hybrid DFT (HSE06) run on BaAuIn3 (#107), (100) surface, 9.5 Å thick film finished: DOS within ~0.2 eV of E_F = 0.460 states/eV per atom
vdW-DF-cx run on BaInBi4 (F-43m) finished: B_0 = 42 GPa
optB88-vdW run on BaCuCrTe3 (#11), (010) surface, 10.5 Å thick film finished: vacuum work function = 3.85 eV
hybrid DFT (HSE06) run on YCuBC (P4/nmm), (100) surface, 8.9 Å film finished: vacuum work function = 3.61 eV
hybrid DFT (HSE06) run on TaNbW2C3 (#160), Si_C (site 3 of 3), substitution level 1/12 finished: substitutional energy = 3.17 eV
DFT (r2SCAN) run on Ti3Zn2Ga (#12), Al_Ga, substitution level 1/6 finished: substitutional energy = 0.30 eV
DFT (r2SCAN) run on Ga5PAs4 (#44), (100) surface, 6.0 Å thick film finished: average nearest-neighbor distance ⟨d_NN⟩ = 2.403 Å, z_max − z_min of the slab's atomic positions = 4.495 Å, shortest interatomic distance = 2.323 Å
DFT (r2SCAN) run on Ag3Cu (P4/nmm), (100) surface, 5.7 Å film finished: average nearest-neighbor distance ⟨d_NN⟩ = 2.674 Å, z_max − z_min of the slab's atomic positions = 4.763 Å, shortest interatomic distance = 2.448 Å
hybrid DFT (HSE06) run on hexagonal ZnS, Zn-site B, 1 in 18 finished: calculated largest energy gap near the Fermi level = 2.966 eV, largest atomic spin magnetic moment = 0.073 Bohr magnetons; vs lab value: undoped ZnS (2H, P63mc): band gap = 3.91 eV (2 K, gap at Gamma)
DFT (r2SCAN) run on BaCaZnIn (#216), Na_Ca, substitution level 1/8 finished: a-axis length = 7.982 Å, ⟨d⟩ from the doped site to its 8 NNs = 3.511 Å, relative change in volume per atom = -0.013 %
HSE06+D3(BJ) run on Zr3Se2Te4 (#164), Bi_Se, substitution level 1/8 finished: substitutional energy = 2.55 eV
DFT (r2SCAN) run on Hf2MnRh (#123), Cu_Mn, substitution level 1/8 finished: DOS within ~0.4 eV of E_F = 0.423 states/eV per atom
DFT (r2SCAN) run on TiNiAl2 (#156), Zn_Ni, substitution level 1/9 finished: substitutional energy = 0.84 eV
rMS-RPBEl run on In2Se (#164), (10-11) surface, 8.9 Å thick film finished: vacuum work function = 3.61 eV
DFT-PBEsol run on BaSc2HfO6 (#26) finished: formation energy = -3.38 eV/atom
optPBE-vdW run on Sc3InO (#166), N_O, substitution level 1/7 (remark: doubtful: it includes the strain energy of another functional's geometry) finished: substitutional energy = 1.80 eV
DFT (r2SCAN) run on PtPd3Cu3 (R-3), (0001) surface, 8.7 Å film finished: average nearest-neighbor distance ⟨d_NN⟩ = 2.604 Å, z_max − z_min of the slab's atomic positions = 6.642 Å, shortest interatomic distance = 2.584 Å
hybrid DFT (HSE06) run on PdZn8 (#139), neutral v_Zn (next to 2 Pd and 10 Zn), cell size N_atoms = 27 finished: DOS within ~0.4 eV of E_F = 0.212 states/eV per atom
hybrid DFT (HSE06) run on MgCdTe2 (#31), (100) surface, 11.4 Å thick film finished: calculated minimum direct energy gap = 2.814 eV
TPSSh run on In4Al2P5Sb (P1), Si substituting for P (site 5 of 5), 1 in 10 finished: calculated E_LUMO − E_HOMO = 0.000 eV
hybrid DFT (HSE06) run on chalcopyrite AgGaS2 (I-42d), Cu substituting for Ag, 1 in 8 finished: calculated largest energy gap near the Fermi level = 2.196 eV, calculated E_LUMO − E_HOMO = 2.196 eV; vs lab value: undoped AgGaS2 (I-42d): band gap = 2.7 eV (300 K, thermal gap)
SevenNet-l3i5 (machine-learned potential) run on Zr8NO3 (C2/m), neutral Zr vacancy (site 2 of 3), 36-atom cell, from the pure elements finished: defect formation enthalpy ΔH_f = 1.31 eV
hybrid DFT (HSE06) run on BeHgZnS3 (#44), (100) surface, 5.6 Å thick film finished: ionisation energy = 6.14 eV
WC run on TiNbMoS6, sheet finished: vacuum work function = 6.10 eV
hybrid DFT (HSE06) run on hexagonal MoSi2, Mn_Si, substitution level 1/18 (remark: doubtful: it includes the strain energy of another functional's geometry) finished: substitutional energy = 1.07 eV
DFT-PBEsol run on CeTiGe (#129), (100) surface, 6.0 Å thick film finished: vacuum work function = 3.39 eV
PET-MAD-S 1.6 (machine-learned potential) run on Hf4PdCu (#123) (remark: without LO-TO splitting) finished: maximum zone-center phonon frequency (no LO-TO splitting) = 158 cm-1
HSEsol run on CsCu4S3 (#123), Ni_Cu, substitution level 1/16 finished: DOS within ~0.4 eV of E_F = 0.287 states/eV per atom, electron spin polarization in an energy window around E_F = 14.09 %, net spin magnetic moment per cell = 0.805 Bohr magnetons, largest atomic spin magnetic moment = 1.377 Bohr magnetons
DFT-PBEsol run on SrCu2O3 (#65), Hf_Sr, substitution level 1/6 finished: substitutional energy = -1.15 eV
r2SCAN+rVV10 run on SnPb5Se8 (C2/m) (remark: doubtful: the cell and its end members may not have kept one structure) finished: ΔE_mix vs. R-3m Sn3Se4 and R-3m Pb3Se4 = 21.87 meV atom⁻¹
MACE-MPA-0 (machine-learned potential) run on La5Bi4Sb (#71) finished: formation energy = -1.11 eV/atom
DFT-PBEsol run on rhombohedral perovskite LaGaO3, Er_La, substitution level 1/6 finished: net spin magnetic moment per cell = 3 Bohr magnetons, largest atomic spin magnetic moment = 2.833 Bohr magnetons